Simulation summary

According to PBE+D3(BJ), an isolated sheet of Sb2OTe2 (C2/m) (2 layers) has a hole mass (harmonic mean over directions) of 0.438 m_e. According to LDA (VWN), an isolated sheet of VAsBr (P3m1) (1 layer) has a net magnetic moment of 0.28 μB/atom. At the DFT-PBE level, rutile-type iridium oxide shows a lattice constant a of 4.540 Å and a lattice constant c of 3.190 Å. Experiment gives IrO2 (P42/mnm) a = 4.49, c = 3.14 Å (rutile). According to DFT (LDA), a neutral Bi vacancy in In2Bi (P6_3/mmc) (36-atom cell) has a density of states within about 0.4 eV of the Fermi level of 0.481 states/eV per atom. According to PBE+D3(BJ), substitutional As on the Se site in NbMoS3Se (P3m1) (1 in 4) has a lattice constant a of 3.223 Å, a lattice constant c of 12.27 Å, a mean distance from the doped site to its 3 nearest neighbours of 2.708 Å and a change in volume per atom of -0.721 %. According to DFT-PBEsol, Co3Cu3Al2 (R-3m) has a lattice constant a of 4.036 Å, a lattice constant c of 19.43 Å, a density of 7.660 g/cm³, a mean distance to the nearest neighbour of 2.406 Å and a shortest distance between two atoms of 2.379 Å. According to vdW-DF-C09, the (001) surface of HfZr4N5 (I4/m) (9.1 Å film) has a work function of 2.06 eV. At the DFT-r2SCAN level, a neutral Si vacancy (next to 4 Nb and 2 Pt) in NbPt2Si3 (Pmc2_1) (24-atom cell) shows a density of states within about 0.4 eV of the Fermi level of 0.409 states/eV per atom.